r²SCAN predicts that Ba2MnSe4 (Fmmm) (-2% uniaxial strain along [100]) (remark: not the ground state; doubtful: the average over energy may be far from the value at the Fermi level itself, and can even change the other way) has a near-Fermi-level density of states (DOS, window half-width ≈ 0.4 eV) of 0.661 states/eV per atom. r²SCAN predicts that Ga4Rh4La3 (Immm) has a near-Fermi-level density of states (DOS, window half-width ≈ 0.4 eV) of 0.633 states/eV per atom. GGA-PBEsol gives Al2Fe2Y (I4/mmm) (spins ferromagnetic) a near-Fermi-level density of states (DOS, window half-width ≈ 0.4 eV) of 1.062 states/eV per atom, a spin polarization near the Fermi level of -25.38 % and a largest local magnetic moment (spin contribution) of 0.686 Bohr magnetons. GGA-PBEsol gives La2BiTe (Fddd) a near-Fermi-level density of states (DOS, window half-width ≈ 0.4 eV) of 0.527 states/eV per atom. SOGGA predicts that C10H4P2S2 (P21/c) (remark: doubtful: the k-mesh, or the interpolation on it, may be too coarse) has a near-Fermi-level density of states (DOS, window half-width ≈ 0.4 eV) of 0.122 states/eV per atom. DFT-LDA gives Sn2Ga6Cu3Ca3Si (C2) (at 3 GPa) a near-Fermi-level density of states (DOS, window half-width ≈ 0.4 eV) of 0.234 states/eV per atom. r²SCAN gives Cr4WZr (Pmma) (on the lattice of MoWCr4) a near-Fermi-level density of states (DOS, window half-width ≈ 0.4 eV) of 0.919 states/eV per atom. GGA-PBEsol gives Pt2P (I4/mcm) (on the lattice of Ni2P) a near-Fermi-level density of states (DOS, window half-width ≈ 0.4 eV) of 0.426 states/eV per atom. HSE predicts that UWB4 (Cmmm) (+3% biaxial strain in the (001) plane, other dimensions held) has a near-Fermi-level density of states (DOS, window half-width ≈ 0.4 eV) of 0.274 states/eV per atom and a spin polarization near the Fermi level of -8.22 %. HSEsol+SOC predicts that Pd6CuAuIn2 (P-1) (-1.6% biaxial strain in the (001) plane) has a near-Fermi-level density of states (DOS, window half-width ≈ 0.4 eV) of 0.275 states/eV per atom. GGA-PBEsol gives HgSn4PbSe6 (P2/m) (+3% biaxial strain in the (010) plane, other dimensions held) a near-Fermi-level density of states (DOS, window half-width ≈ 0.4 eV) of 0.252 states/eV per atom, a ΔE vs. the undeformed cell of 15.90 meV per atom and an average of the two in-plane principal stresses (tension taken as positive) of 3.023 GPa. r²SCAN gives Al3Cu2NiHfSc2 (Cm) a near-Fermi-level density of states (DOS, window half-width ≈ 0.4 eV) of 0.456 states/eV per atom and a relative energy vs. Amm2 ordering of -3.959 meV per atom. WC predicts that Ag2NiPd9 (P4/mmm) (-3% biaxial strain in the (001) plane) has a near-Fermi-level density of states (DOS, window half-width ≈ 0.4 eV) of 1.252 states/eV per atom and a spin polarization near the Fermi level of -18.80 %. r²SCAN gives Sc2Sr3O7 (I4/mmm) (+1.5% biaxial strain in the (001) plane, other dimensions held) a near-Fermi-level density of states (DOS, window half-width ≈ 0.4 eV) of 0.932 states/eV per atom, a ΔE vs. the undeformed cell of 5.074 meV per atom and an average of the two in-plane principal stresses (tension taken as positive) of 3.863 GPa. vdW-DF-C09 gives InCdPt10 (Cmmm) a near-Fermi-level density of states (DOS, window half-width ≈ 0.4 eV) of 0.875 states/eV per atom. r²SCAN+D3(BJ) predicts that Mo3TaS4Te4 (Pm) has a near-Fermi-level density of states (DOS, window half-width ≈ 0.4 eV) of 0.286 states/eV per atom. DFT-LDA predicts that Mo3ZrS5Te3 (P3m1) has a near-Fermi-level density of states (DOS, window half-width ≈ 0.4 eV) of 0.301 states/eV per atom and a largest local magnetic moment (spin contribution) of 0.001 Bohr magnetons. PBEsol+D4+SOC gives Sb3S4 (P63/m) a near-Fermi-level density of states (DOS, window half-width ≈ 0.4 eV) of 0.380 states/eV per atom. GGA-PBEsol predicts that Fe4UB (P6/mmm) (remark: doubtful) has a near-Fermi-level density of states (DOS, window half-width ≈ 0.4 eV) of 1.368 states/eV per atom, a spin polarization near the Fermi level of -24.91 % and a largest local magnetic moment (spin contribution) of 1.349 Bohr magnetons. GGA-PBEsol gives IrWO4 (I41md) (-0.8% uniaxial strain along [100]) a near-Fermi-level density of states (DOS, window half-width ≈ 0.4 eV) of 0.462 states/eV per atom, a ΔE vs. the undeformed cell of 0.763 meV per atom and a longitudinal stress in uniaxial tension (+) or compression (−) of -2.476 GPa. DFT-LDA predicts that CoIr9Ru2 (P4/mmm) (at 3 GPa) has a near-Fermi-level density of states (DOS, window half-width ≈ 0.4 eV) of 1.012 states/eV per atom and a largest local magnetic moment (spin contribution) of 0.001 Bohr magnetons. r²SCAN gives Sc2Fe2CSn2 (C2/m) (no spin) a near-Fermi-level density of states (DOS, window half-width ≈ 0.4 eV) of 0.732 states/eV per atom and a relative energy vs. the run started from ferromagnetic order of 524.9 meV per Fe atom. GGA-PBEsol predicts that NbTaW4CN5 (Pm) has a near-Fermi-level density of states (DOS, window half-width ≈ 0.4 eV) of 0.358 states/eV per atom. GGA-PBEsol predicts that CrPbCs2Cl6 (Fm-3m) (spins alternating (101) planes) has a near-Fermi-level density of states (DOS, window half-width ≈ 0.4 eV) of 0.273 states/eV per atom, a largest local magnetic moment (spin contribution) of 3.502 Bohr magnetons and an E − E(FM start) of 135.7 meV per Cr atom. GGA-PBEsol gives AgAuLa2Mg4 (Pm) a near-Fermi-level density of states (DOS, window half-width ≈ 0.4 eV) of 0.645 states/eV per atom and an E − E(Amm2 order, 67% unlike pairs) of -0.952 meV per atom. TM gives Bi5SiS5 (C2/m) a near-Fermi-level density of states (DOS, window half-width ≈ 0.4 eV) of 0.362 states/eV per atom. rev-vdW-DF2 gives HfTaW6S12Se4 (Imm2) a near-Fermi-level density of states (DOS, window half-width ≈ 0.4 eV) of 0.189 states/eV per atom. SCAN+rVV10 predicts that IrC4N2H4Br2 (Cmmm) (remark: doubtful: a missing or small moment may come from starting with too little spin, or none) has a near-Fermi-level density of states (DOS, window half-width ≈ 0.4 eV) of 0.231 states/eV per atom. DFT-LDA gives CrBaF6 (Fm-3m) (spins up-up-down) a near-Fermi-level density of states (DOS, window half-width ≈ 0.4 eV) of 0.523 states/eV per atom, a spin polarization near the Fermi level of 33.18 % and a largest local magnetic moment (spin contribution) of 1.567 Bohr magnetons. GGA-PBEsol gives Ga2AuAgTe8 (P-1) a near-Fermi-level density of states (DOS, window half-width ≈ 0.4 eV) of 0.509 states/eV per atom. r²SCAN gives Pd8Pt2Mn (C2/m) (spins alternating (001) planes) a near-Fermi-level density of states (DOS, window half-width ≈ 0.4 eV) of 1.241 states/eV per atom, a largest local magnetic moment (spin contribution) of 4.278 Bohr magnetons and a ΔE vs. FM start of 20.82 meV per Mn atom. GGA-PBEsol gives Mo2BaO5 (C2/m) (on the lattice of BaTi2O5) a near-Fermi-level density of states (DOS, window half-width ≈ 0.4 eV) of 0.414 states/eV per atom.